According to r2SCAN+U shifted to the HSE06 gap, the magnesium iron tungsten oxide Mg₂FeWO₆ (space group P2₁/c) has a refractive index at 589 nm (at 54° from c) of 2.30, a refractive index at 589 nm (at 21° from a) of 2.35 and a refractive index at 589 nm (along b) of 2.39.